DFT-r2SCAN gives a Zn atom (bonded to 4 O; 2.93 Å from the defect) at interstitial H (charge +1; as a hydroxyl; nearest metals Zn at 2.3 Å, Zn at 2.4 Å, Zn at 2.5 Å, Zn at 2.7 Å and Zn at 2.7 Å) in amorphous Ga-Zn oxide (Ga:Zn = 1:5) (remark: such values missed their lab check; a learned potential made the glass; includes a lasting rearrangement of the glass) a QCC C_Q for Zn-67 of 19.8 MHz and an asymmetry parameter η of the electric field gradient tensor of 0.64.
LAK ΔSCF on r2SCAN geometries gives an O atom (bonded to 2 Zr at 1.94 to 2.02 Å with an angle of 110°; 3.8 Å into the amorphous ZrO2 from the electrode's outer plane) in a stack of amorphous ZrO2 sandwiched between TiN(001) electrodes (remark: atoms' shifts narrowly missed their lab check; one small model of the interface; the stack has a lower, rebuilt form; the oxide's binding energies are probably too high) an O 1s CEBE (zero at EF, scale calibrated to one measured line) of 529.88 eV.
ωB97M(2)//PBE0-D3(BJ) gives the gas-phase reaction BiH2(NCO) → BiH + HNCO (remark: not checked against measurements; spin-orbit coupling is treated only roughly) a molar enthalpy of reaction, Δ_rH_m, at 298 K of 23.6 kJ/mol.
transition-state theory on rev-vdW-DF2//r2SCAN+rVV10 predicts that the reaction Ru(dmbd)(CO)3 → Ru(dmbd)(CO)2* + CO* (Ru(dmbd)(CO)3 = tricarbonyl(2,3-dimethylbutadiene)ruthenium) at a full inhibitor layer of aniline (bound by aniline → C6H6N* + ½ H2; 1.9 per nm²) on bare Ru(0001) slab (1.57 nm² surface unit cell, gas-phase pressure of 10 Pa) (remark: not checked against measurements; from a constrained structure, not a true saddle; the rate leaves out the wait in a deeper state, so may be far too fast; the top may be a constrained point on the way into the layer; with estimated vibrations) has a log10 of the forward rate constant from the adsorbed state (s⁻¹) at 250 °C of 7.3.
DD-PBE0 gives Cl on O's site in amorphous InGaZnO4 (at an O site originally bonded to Ga at 1.83 Å, Zn at 1.93 Å, Zn at 1.96 Å, Fermi level at the conduction band minimum, against ½Cl2 and ½O2) (remark: a learned potential made the glass; not checked against measurements; one site in one model) an E_f (q = +1) of 1.37 eV.
r2SCAN+rVV10 gives 5-atom Ti nucleus on an Ir(111) substrate (unreacted with the surface) (remark: this method missed its lab check) an energy of the heaped or upright form less the flat-lying form of 2.56 eV.
PBEsol on r2SCAN+rVV10 geometries gives a shorted FeCAP made of (111)-oriented Pca21 Hf0.5Zr0.5O2 and Ru(0001) electrodes (6 cation planes thick, ordered alloy, hcp Ru strained to fit the film, abrupt single-domain model, polarization counted from cubic fluorite, with La in place of all the outermost cations and 1/2 O removed for each outermost cation at its top interface, at the top electrode) (remark: the same calculation in r2SCAN+rVV10 missed its lab check; includes any change in the interface's bonding) a Φn(P away from electrode) − Φn(P toward electrode) of 0.24 eV.
r2SCAN+rVV10 gives atomic H adsorbed on hydroxylated α-Al2O3(1-102), with 4.1 terminal OH and 4.1 bridging OH per nm² (at an adsorbate coverage of 0.82 per square nanometre) a substrate deformation energy E_def,sub of 1.74 eV, an interaction energy of the deformed adsorbate and surface of -2.50 eV, an E_ads,nl (nonlocal dispersion part of the adsorption energy) of -0.07 eV, a ΔZPE of adsorption of 0.32 eV and a highest harmonic wavenumber of the adsorbate of 3605 cm-1.
DFT-r2SCAN gives an O atom (bonded to 3 Ga; 3.69 Å from the defect) at interstitial H (charge +1; as a hydroxyl; nearest metals Ga at 2.3 Å, Ga at 2.3 Å, Ga at 2.8 Å, Ga at 2.8 Å and Ga at 3.2 Å) in amorphous-phase Ga2O3 (remark: not checked against measurements; a learned potential made the glass; without the cell's charged background, about 0.2 eV higher per unit of positive charge; with the core hole its sign may differ) an initial-state chemical shift of the O 1s binding energy from its mean in the defect-free film of 0.30 eV and a defect-induced initial-state shift in the O 1s binding energy of the same atom of -0.11 eV.
HSE06 on r2SCAN+rVV10 geometries gives ZrO2 in the tetragonal P42/nmc structure with Sr replacing 6.25% of the cations, charge-balanced by vacancies on 3.12% of the O sites (no applied stress, one SQS realization with cell contents Zr30Sr2O62) (remark: not checked against measurements) a HOMO energy relative to the polar Pca2_1 phase, anion-aligned of -0.11 eV and a conduction band minimum relative to that of the polar Pca21 phase (aligned at the anions) of 0.53 eV.
ωB97M-V//r2SCAN+rVV10 gives the reaction O-H* + Mo(cht)(CO)3 → O-Mo(CO)3(cht·H)* (Mo(cht)(CO)3 = tricarbonyl(cycloheptatriene)molybdenum) on methylated amorphous SiO2 (a model of SiOCH), with 2.8 Si-CH3 and 1.4 OH per nm² (1.45 nm² cell) (remark: not checked against measurements; a structure isn't fully relaxed; one patch of a glass that a learned potential made; the slab may have a lower form) a ΔE, separated reactants → adsorbed products of -0.79 eV.
LDA on r2SCAN+rVV10 geometries gives a free-standing (100) slab of polar orthorhombic (Pca21) Hf0.5Zr0.5O2 with 6 cation layers (polar axis c, Hf and Zr in alternate planes, 1×2 cell, bare, doped with 2 Gd for Hf and 1 O vacancy per 51 Å² cell, dopants in the middle layers) (remark: not checked against measurements; the doped film is only metastable) a solution energy relative to bixbyite Gd2O3 and monoclinic HfO2 of 0.454 eV per Gd.
DFT-r2SCAN gives t-phase (P42/nmc) HfO2 with Y and Si dopants on 12.5% and 6.25% of the cation sites and compensating vacancies on 3.12% of the O sublattice (no applied stress, one SQS realization with cell contents Hf26Y4Si2O62) (remark: the same calculation in r2SCAN+rVV10 missed its lab check; the polar phase is strongly distorted) a ΔE vs. Pca2_1 of -48.2 meV per formula unit.
transition-state theory on RPBE with r2SCAN+rVV10's prefactor gives a single Co adatom on a single pseudomorphic layer of Zn on Cu(111) (remark: not checked against measurements; the added element's arrangement is assumed; only a scale, as the barrier is under 3 kT) a hopping rate per path in the easiest direction at 25 °C of 6.6e+11 s⁻¹, a hopping rate per path in the easiest direction at 100 °C of 8.8e+11 s⁻¹, a hopping rate per path in the easiest direction at 250 °C of 1.2e+12 s⁻¹ and a hopping rate per path in the easiest direction at 400 °C of 1.5e+12 s⁻¹.
harmonic transition-state theory on RPBE//rev-vdW-DF2 gives CHCHCHCHCHC dissociation into CHCHCHCHC and CH on the Al-terminated (110) surface of γ-TiAl a log10 kf(200 °C) in s⁻¹ of 5.7, a log10 kf(300 °C) in s⁻¹ of 6.9, a log10 kf(400 °C) in s⁻¹ of 7.9 and a log10 of the reverse rate coefficient in s⁻¹ per surface site at 300 °C, for unit coverages of the reacting species of -0.8.
r2SCAN+rVV10 predicts that F-adsorbed Al(111) (θ = 3.6 F/nm², initially adsorbate-free surface) (A = 0.83 nm² per surface cell) (remark: a rebuilt layer, which a real surface needn't reach; this method missed its lab check on level shifts) has a work function Φ of 4.92 eV and a Δφ vs. the unmodified surface of 0.73 eV.
r2SCAN-D4//ωB97X-D3(BJ) predicts that gaseous Hf(CH2tBu)Cl3 (name: trichloro(neopentyl)hafnium) (remark: not checked against measurements) has a vertical ionisation energy (VIE) of 9.35 eV, an adiabatic ionization energy (rearranged cation) of 8.53 eV, a VEA of 0.29 eV, an EA_ad of 0.79 eV and an anion vertical detachment energy of 1.83 eV.
ωB97M-V/SMD//B3LYP-D4 predicts that the first transition state in the aqueous cleavage of the Si-F bond of Si(OH)3-F by HO2⁻ (keeping its O-O bond) (3 further explicit waters, etchant at 1 mol/L, associative path; at this point: Si-O forms) has a WBI(Si–F_leaving) of 0.55, an intrinsic atomic orbital (IAO) charge on the Si center of 1.94 e, a partial charge on the leaving fluorine from intrinsic atomic orbital analysis of -0.63 e and a Wiberg index of the developing Si···O bond of 0.19.
LAK on r2SCAN geometries predicts that an O atom (bonded to 3 In and 1 Zn; 3.45 Å from the defect) at an O vacancy holding one H (charge +1; as H on metal; the missing O was bonded to 2 In and 2 Zn; nearest metals Zn at 2.0 Å, In at 2.1 Å, In at 2.4 Å, Zn at 2.6 Å and Zn at 3.1 Å) in In-Ga-Zn oxide (amorphous, 3:1:1 metal atomic ratio) (remark: such values missed their lab check; a learned potential made the glass) has a NQCC C_Q for ¹⁷O of 1.61 MHz.
rev-vdW-DF2 predicts that HI* → H* + I* on Si-terminated NiSi2(111) has a length of the breaking I-H bond in the transition state of 1.82 Å, a magnitude of the imaginary vibrational wavenumber at the saddle point, slab kept rigid of 287 cm-1, a q_ads(TS), net Bader charge of -0.15 e and a ΔZPE‡ (forward) of -0.09 eV.
HSE06 on r2SCAN+rVV10 geometries predicts that antipolar orthorhombic (Pbca) Hf0.5Zr0.5O2 with Bi on 12.5% of the cation sites and compensating vacancies on 3.12% of the O sites (stress-free, one quasi-random Hf14Zr14Bi4O62 cell) (remark: not checked against measurements) has a ΔE vs. Pca2_1 of 8.9 meV per formula unit.
rev-vdW-DF2 gives HCN_ads on cobalt (0001) a ΔZPE of adsorption of 0.05 eV, a net charge of the adsorbed species by Bader analysis of -0.86 e, a work function shift on adsorption at 1 adsorbate per 0.85 nm² of -0.32 eV and a highest harmonic vibrational frequency of the adsorbate of 2980 cm-1.
harmonic transition-state theory on rev-vdW-DF2 predicts that the reaction of adsorbed NbF2 with adsorbed H to form adsorbed NbF and adsorbed HF on the Si-terminated (10-12) facet of NbSi2 (remark: this method missed its lab check on barriers; the saddle is only one stage's, and another may be higher; DFT didn't follow the whole path; the saddle is mainly another motion than the bond's breaking) has a log10 of the reverse rate coefficient in s⁻¹ per surface site at 300 °C, for unit coverages of the reacting species of 9.5.
vdW-DF2 predicts that adsorbed CH3CO2H on the bare (110) facet of RuO2 (associative (non-dissociative) adsorption at 0.85 nm⁻²) (remark: the same calculation in r2SCAN+rVV10 missed its lab check; at best metastable, as a reacted form is lower in r2SCAN+rVV10) has an adsorbate binding energy Eb (more negative = stronger binding) of -1.44 eV.
transition-state theory on optB88-vdW//r2SCAN+rVV10 gives MoO2Cl2 adsorbed on a full inhibitor layer of (diethylamino)trimethylsilane (bound by SiMe3(NEt2) → C4H10N* + SiC3H9*; 1.3 per nm²) on bare Mo(110) slab (1.54 nm² surface unit cell, gas-phase pressure of 10 Pa) (remark: not checked against measurements; with estimated vibrations) a log₁₀ of the equilibrium fractional surface coverage of the undissociated molecule at 400 °C, reactions excluded of -5.7.
HISS gives N_O in amorphous In-Ga-Zn-O (In:Ga:Zn = 1:3:2) (at the oxygen site bound to gallium at 1.86 and 1.89 Å and to indium at 2.19 Å before defect formation) (remark: a learned potential made the glass; not checked against measurements, and a related check on crystals missed; a single hole may be bound too weakly; one site in one model; includes a lasting rearrangement of the glass) an E_CBM - E(+1/0) of 1.29 eV and an E(+1/0) - E_VBM of 2.48 eV.
harmonic transition-state theory on optB88-vdW//rev-vdW-DF2 predicts that the reaction CH3CH2CH3* → CH3CH2CH2* + H* on Si-terminated TaSi2(10-12) (remark: the same calculation in rev-vdW-DF2 missed its lab check on barriers) has a log10 kf(200 °C) in s⁻¹ of -1.6, a log10 kf(300 °C) in s⁻¹ of 0.7, a log10 kf(400 °C) in s⁻¹ of 2.3, a log10 of the reverse rate coefficient in s⁻¹ per surface site at 300 °C, for unit coverages of the reacting species of 0.8 and a log10 of the reaction probability per gas-surface collision at 300 °C of -10.9.
LC-ωPBE-D3(BJ)/SMD//B3LYP-D4 gives the aqueous cleavage of the P-O bond of PO(OH)2-OPO(OH)2 (a cluster model of phosphosilicate glass) by F⁻ (plus 3 explicit H2O, etchant conc. 1 M, proceeding associatively) (remark: this method missed its lab check) a Gibbs free energy barrier at 25 °C (largest rise from the reactants or any preceding minimum) of 83.8 kJ/mol and a log10 of the reaction rate per bond in 1/s from the Eyring equation at 25 °C with 1 M etchant of -1.9.
DFT-HSE06 predicts that Ni adatom on free-standing monolayer 2H-MoS2 (remark: a hybrid suits the metal reservoir poorly; not checked against measurements) has a formation energy for charge state q = 0, with μ_Ni from face-centered cubic Ni of 1.49 eV.
DFT-r2SCAN predicts that cleavage fracture on a (111) plane decorated with Ti_Si substitutional defects in silicon in Fd-3m (1.95 Ti atoms/nm² (1 per 4 primitive surface cells), charge-neutral supercell, cleaved between atomic layers 2.36 Å apart) (remark: not checked against measurements; may depend on the slab's thickness; less certain, as the guest may lift the face's reconstruction) has a relaxed ΔW_sep per Ti atom (bulk-to-surface E_seg, negative if embrittling) of -1.70 eV, a relative change in relaxed cleavage energy compared with the pristine crystal of -17.5 % and a relaxed work of separation W_sep (both surfaces combined) of 2.50 J/m^2.
transition-state theory on optB88-vdW//r2SCAN+rVV10 (no better than guessing on published processes) predicts that the initial uptake of bis(ethylcyclopentadienyl)ruthenium after the inhibitor 3-hexyne (100 Pa; a full layer wherever it stays) on bare Ru(0001) as against amorphous Ta2O5 with 4.7 × 10¹⁴ OH/cm² (precursor gas at 10 Pa) (remark: r2SCAN+rVV10 missed its lab check on sticking probabilities; first steps on ideal surfaces, not a film's selectivity; one patch of a glass that a learned potential made; the slab has a lower form; this approach missed its lab check on selectivity; uptake on Ru(0001) is rough) has a log10(R_Ru(0001)/R_Ta2O5) for uptake at 350 °C of -7.8.
scalar-relativistic r2SCAN predicts that an isolated neutral Co–I atom pair (b = 0 trajectory on the lowest electronic state found, as a function of relative translational energy) (remark: not checked against measurements) has a r_min at 300 eV of 0.866 Å, a r_min at 1000 eV of 0.624 Å and a r_min at 3000 eV of 0.4494 Å.